Calculated properties

Crystal	Symmetry	Case	Method	Remark	Result	lab value
V4WRu	Cmmm	-	HSE	-	D(E) averaged from about 0.2 eV below to about 0.2 eV above EF 0.392 states/eV per atom	-
TlGeI₃	Pnma	(010) surface, 8.6 Å thin film	GGA-PBEsol	-	γ_surf 0.17 J m⁻²	-
Pd6InSb	P-6m2	Pb substituting for In, 1 in 6	BEEF-vdW	doubtful: it includes the strain energy of another functional's geometry	substitutional energy 0.83 eV	-
Al₃B₃N₃SbP₂	P31m	-	LDA	doubtful: it includes the strain energy of another functional's geometry	ΔHf -0.73 eV/atom	-
LaAg₂Al₂	P4/nmm	(100) surface, 6.6 Å thin film	GAM	-	D(E) averaged from about 0.2 eV below to about 0.2 eV above EF 0.880 states/eV per atom	-
Hf4TaMo3Nb4	I4mm	-	GGA-PBEsol	-	atomic volume 18.1 A^3/atom	-
Ag₃SbS₂Se₂	P1	-	HSE	-	calculated electronic band gap 0.87 eV	-
RuCo₂Al₃	P4/mmm	V(Al)× (8-fold site), 24-atom simulation cell, with respect to the elemental phases	GGA-PBEsol	doubtful	ΔEf 4.03 eV	-
C40 TiSi₂	P6₂22	(11-20) surface, 6.2 Å thin film	vdW-DF2	-	work function 4.08 eV	TiSi2 (Fddd): work function 4 eV (approximate mid-value of reported values)
CaCuBi	P63mc	(10-10) surface, 8.0 Å film	HSE	doubtful	CBM depth below vacuum 3.84 eV	-
Co3Pt13	Amm2	neutral Co vacancy (next to 2 Co and 10 Pt), 32-atom cell	GGA-PBEsol	-	D(E) averaged from about 0.4 eV below to about 0.4 eV above EF 1.378 states/eV per atom; spin polarization near the Fermi level -28.56 %; net magnetic moment of the simulation cell (spin only) 16.81 μB; largest atomic spin magnetic moment 2.150 μB	-
BaZnGa	P6₃/mmc	V(Zn)×, supercell of 24 atoms	r2SCAN+SOC	-	D(E) averaged from about 0.4 eV below to about 0.4 eV above EF 0.758 states/eV per atom	-
PdNi₃In₆	P3m1	-	r2SCAN+rVV10+SOC	-	D(E) averaged from about 0.4 eV below to about 0.4 eV above EF 0.316 states/eV per atom	-
BaScAu	P4/nmm	-	PET-OMAD-S (machine-learned potential)	-	ΔHf -0.51 eV/atom	-
Ca₃Ag₂Zn	P4/mmm	(110) surface, 10.2 Å thin film	MGGAC	-	D(E) averaged from about 0.2 eV below to about 0.2 eV above EF 0.776 states/eV per atom	-
Cs₂HfBrI₅	I4mm	Hfᵢ×, supercell of 36 atoms	AM05	-	net magnetic moment of the simulation cell (spin only) 2 μB; largest atomic spin magnetic moment 0.990 μB	-
Hf6C3N2O	C2/m	(100) surface, 13.7 Å film	MS-B86bl	-	D(E) averaged from about 0.2 eV below to about 0.2 eV above EF 0.224 states/eV per atom	-
Cu₃Pd₃Au₆In₄	Fmmm	-	GGA-PBEsol	-	ΔHf -0.23 eV/atom	-
Mo₃VTeSSe₆	Pm	-	r2SCAN+D3(BJ)	-	D(E) averaged from about 0.4 eV below to about 0.4 eV above EF 0.356 states/eV per atom; excess enthalpy over a mechanical mixture of Pm Mo₃VS₂Se₆ and Pm Mo₃VTe₂Se₆ -6.382 meV per atom	-
Sc₄HfAl₂	R-3m	-	PET-OMAD-S (machine-learned potential)	-	ΔHf -0.22 eV/atom	-
ordered Cu₂MgSi₀.₅Ge₀.₅Se₄	Amm2	-	PET-OMAD-S+D3(BJ) (machine-learned potential)	-	B0 70 GPa	-
Sn₂PtS₆	C2/m	2D slab, 1-layer	HSE06+D3	-	mean nearest-neighbour distance 2.450 Å; z_max − z_min of the atomic positions 2.957 Å; unit cell dimension a 3.605 Å; length of lattice vector b 18.62 Å	-
MgPd₆Ga₈	-	(10-11)-oriented slab, thickness ≈ 12 Å, indices referred to the ordered cell, Al substituted for the outermost Ga	r²SCAN	-	D(E) averaged from about 0.2 eV below to about 0.2 eV above EF 0.279 states/eV per atom	-
Ta₂Mo	P-3m1	V(Mo)×, supercell of 36 atoms	r²SCAN	-	average outward displacement of the defect's nearest neighbors -0.047 Å; max. displacement of host atoms 0.069 Å	-
Ba₂CaReO₆	I4/m	(100) surface, 5.9 Å thin film	optB88-vdW	-	D(E) averaged from about 0.2 eV below to about 0.2 eV above EF 0.547 states/eV per atom	-
KNaCdSnS4	C2	-	GGA-PBEsol	doubtful: it relaxed to a cell whose proportions differ from the given one's by over 8%	photon energy at which the absorption coefficient reaches 10 μm⁻¹ 2.895 eV; reflectivity R(λ = 589 nm) 20.46 %; real refractive index (589 nm) 2.650; k (589 nm) 0.056; real refractive index (193 nm) 1.984; k (193 nm) 1.594	-
MoNi₂Si₃	R3m	Nb(Mo), 1 in every 4 substituted	r²SCAN	-	substitutional energy -0.95 eV	-
SrCa2ZnO4	Cmcm	Al substituting for Zn, 1 in 4	GGA-PBEsol	-	calculated max. energy gap near EF 2.986 eV; calculated energy separation between the highest filled and lowest empty states 0.000 eV	-
TiTaMo₆	P4/mmm	-	v2-sregTM	-	D(E) averaged from about 0.4 eV below to about 0.4 eV above EF 0.656 states/eV per atom	-
LiCdInSe₃	Cm	(010) surface, 6.3 Å thin film	GGA-PBEsol	-	valence band maximum below the vacuum level 5.73 eV	-
ordered Mg₂.₅Zn₀.₅Ga₂	P4/mmm	V(Ga)× (site 2 of 2), 40-atom simulation cell, with respect to the elemental phases	r²SCAN	-	ΔEf 0.24 eV	-
FeGa₃	P4₂/mnm	Rh(Ga) (2-fold site), 1 in every 24 substituted	GGA-PBEsol	doubtful: the moment doesn't fit the electron count, so bands are partly filled on this k-mesh	net magnetic moment of the simulation cell (spin only) 1.818 μB; largest atomic spin magnetic moment 0.655 μB	-